Task: estimate the derived from G0W0 from HSE06 result for cubic ZrPbO3.
Answer: widening of HSE06's gap by G0W0 0.49 eV

Q: What does DFT-HSE06 give for Al2ScN3 (Cmc21)?
A: The magnetic moment is 0.00 μB/atom.

Q: What does DFT-r2SCAN give for Ti3InN5 (Cm)?
A: The density is 4.77 g/cm³, the energy above competing phases is 143 meV/atom and the cohesive energy is 5.69 eV/atom.

Task: estimate the DFT-r2SCAN result for MoCrYN4 (P2/m).
Answer: density 5.50 g/cm³, energy above competing phases 246 meV/atom, cohesive energy 5.43 eV/atom and states at Fermi level 0.27 per eV per atom

Q: What does r2SCAN+U+rVV10 give for Ni2CuBiO6 (P21/c)?
A: The formation energy is -0.95 eV/atom.

Q: What does r2SCAN+rVV10 give for SnTi6Pb5O18 (C2/m)?
A: The volume is 14.4 Å³/atom.

Q: What does r2SCAN+rVV10 give for a defect chalcopyrite Ga2HgSe4(103) slab?
A: The surface energy is 0.59 J/m2.

Q: What does DFT-r2SCAN give for RuAg4O5 (P-1)?
A: The largest atomic moment is 1.05 μB, the magnetisation is 0.00 T, the size of the spin polarisation at Fermi level is 0.00 % and the lead of parallel spins over the best other order is -23 meV per magnetic atom.

Task: estimate the DFT-HSE06 result for Cs5CI4 (P-1).
Answer: calculated least direct gap 3.58 eV

Q: What does DFT-r2SCAN give for AgCu2Mg (P3m1)?
A: The formation energy is -0.04 eV/atom.

Task: estimate the DFT-r2SCAN result for Pt7Pd6CoFe4 (Amm2).
Answer: formation energy -0.23 eV/atom

Task: estimate the DFT-r2SCAN result for a NbMg2N3(10-12) slab (P-3m1).
Answer: work function 3.67 eV

Task: estimate the DFT-r2SCAN result for Fe3La2Si4 (Cmcm).
Answer: bulk modulus 98 GPa

Q: What does r2SCAN+rVV10 give for 2H-WSe2 (P63/mmc)?
A: The density is 9.15 g/cm³, the energy above competing phases is -614 meV/atom and the cohesive energy is 5.21 eV/atom.
When it is measured, the density is 9.2 g/cm³ and the cohesive energy is 5.13 eV per atom (heats of formation).

Q: What does DFT-HSE06 give for TcReLaKO6 (C2/m)?
A: The largest atomic moment is 1.45 μB, the magnetisation is 0.00 T and the lead of parallel spins over the best other order is -399 meV per magnetic atom.

Q: What does DFT-r2SCAN give for Ir3O5 (Pmmm)?
A: The density is 9.98 g/cm³, the energy above competing phases is 405 meV/atom, the cohesive energy is 4.93 eV/atom and the states at Fermi level is 0.62 per eV per atom.